DFT results

a-InGaZnO (In:Ga:Zn = 3:1:2), In atom (bonded to 4 O at 2.00 to 2.10 Å), defect-free, quenched sample 5 | LAK on r2SCAN geometries (remark: such values missed their lab check, which had only other elements; a learned potential made the glass) | quadrupole coupling C_Q of ¹¹⁵In 235 MHz
a-InGaZnO (In:Ga:Zn = 2:3:1), In atom (bonded to 6 O; 2.45 Å from the defect) at interstitial H (charge +1; as a hydroxyl; nearest metals Ga at 2.4 Å, In at 2.4 Å, Zn at 2.5 Å, Ga at 2.6 Å and Ga at 2.9 Å) | HSE06 on r2SCAN geometries (remark: such values missed their lab check, which had only other elements; a learned potential made the glass) | quadrupole coupling C_Q of ¹¹⁵In -186 MHz
amorphous In-Ga-Zn oxide (In:Ga:Zn = 1:1:2), In atom (neighbours O at 2.05, 2.14, 2.19, 2.22, 2.25 and 2.36 Å; nearest metal Zn at 3.01 Å; 2.95 Å from the defect) at interstitial H (charge +1; as a hydroxyl; nearest metals Zn at 2.4 Å, Zn at 2.6 Å, Zn at 2.9 Å, In at 2.9 Å and In at 3.4 Å) | LAK on r2SCAN geometries (remark: such values missed their lab check, which had only other elements; a learned potential made the glass) | quadrupole coupling C_Q of ¹¹⁵In -221 MHz | field-gradient asymmetry η 0.58
amorphous phase of InGaZnO4 (3 K/ps quench), In atom (bonded to 6 O; 3.51 Å from the defect) at an O vacancy holding one H (charge -1; as H on metal; the missing O was bonded to 2 Ga and 2 Zn; nearest metals Zn at 1.3 Å, Zn at 1.6 Å, Ga at 2.3 Å, In at 2.8 Å and Ga at 3.2 Å) | LAK on r2SCAN geometries (remark: such values missed their lab check, which had only other elements; a learned potential made the glass; it may ionize in a larger cell; metals trap two of the electrons, and in HSE06 such forms are almost never as stable as charge +1) | quadrupole coupling C_Q of ¹¹⁵In -223 MHz
amorphous In-Ga-Zn oxide (In:Ga:Zn = 3:2:1), In atom (bonded to 5 O at 2.05 to 2.40 Å), defect-free, quenched sample 1 | HSE06 on r2SCAN geometries (remark: such values missed their lab check, which had only other elements; a learned potential made the glass) | quadrupole coupling C_Q of ¹¹⁵In 196 MHz
a-InGaZnO (In:Ga:Zn = 10:1:1), In atom (bonded to 6 O; 3.64 Å from the defect) at an O vacancy (charge 0; the missing O was bonded to 3 In; nearest metals In at 1.7 Å, In at 2.1 Å, In at 2.1 Å, In at 3.1 Å and In at 3.6 Å) | HSE06 on r2SCAN geometries (remark: such values missed their lab check, which had only other elements; a learned potential made the glass) | quadrupole coupling C_Q of ¹¹⁵In -132 MHz
a-InGaZnO (In:Ga:Zn = 4:2:3), In atom (neighbours O at 2.07, 2.09, 2.16 and 2.39 Å; H at 1.82 Å; nearest metal Zn at 3.03 Å; 1.82 Å from the defect) at interstitial H (charge -1; as H on metal; nearest metals In at 1.8 Å, Ga at 2.3 Å, Ga at 2.7 Å, Zn at 2.8 Å and Zn at 3.0 Å) | LAK on r2SCAN geometries (remark: such values missed their lab check, which had only other elements; a learned potential made the glass; usually not the lowest form at this charge) | quadrupole coupling C_Q of ¹¹⁵In 241 MHz | field-gradient asymmetry η 0.22
amorphous In-Ga-Zn oxide (In:Ga:Zn = 1:3:2), In atom (bonded to 5 O; 3.69 Å from the defect) at interstitial H (charge -1; as H on metal; nearest metals Zn at 1.6 Å, Ga at 2.2 Å, Zn at 2.7 Å, Ga at 2.9 Å and In at 3.0 Å) | r²SCAN (remark: such values missed their lab check, which had only other elements; a learned potential made the glass; usually not the lowest form at this charge) | quadrupole coupling C_Q of ¹¹⁵In 240 MHz | field-gradient asymmetry η 0.51
amorphous-phase In2O3, In atom (bonded to 5 O; 3.10 Å from the defect) at interstitial H (charge -1; as H on metal; nearest metals In at 1.9 Å, In at 2.0 Å, In at 2.9 Å, In at 3.1 Å and In at 3.1 Å) | r²SCAN (remark: such values missed their lab check, which had only other elements; a learned potential made the glass; usually not the lowest form at this charge) | quadrupole coupling C_Q of ¹¹⁵In 314 MHz | field-gradient asymmetry η 0.58
a-InGaZnO (In:Ga:Zn = 4:1:1), In atom (bonded to 5 O; 3.75 Å from the defect) at interstitial H (charge -1; as H on metal; nearest metals In at 1.9 Å, In at 2.0 Å, Ga at 2.8 Å, In at 3.0 Å and In at 3.1 Å) | LAK on r2SCAN geometries (remark: such values missed their lab check, which had only other elements; a learned potential made the glass; usually not the lowest form at this charge) | quadrupole coupling C_Q of ¹¹⁵In 282 MHz
amorphous In-Ga-Zn oxide (In:Ga:Zn = 2:2:1), In atom (bonded to 6 O at 2.10 to 2.27 Å), defect-free, quenched sample 7 | LAK on r2SCAN geometries (remark: such values missed their lab check, which had only other elements; a learned potential made the glass) | quadrupole coupling C_Q of ¹¹⁵In -197 MHz
amorphous indium-zinc oxide (5:1 In:Zn), In atom (bonded to 5 O at 2.10 to 2.15 Å), defect-free, quenched sample 1 | r2SCAN with semicore states (remark: such values missed their lab check, which had only other elements; a learned potential made the glass) | quadrupole coupling C_Q of ¹¹⁵In 191 MHz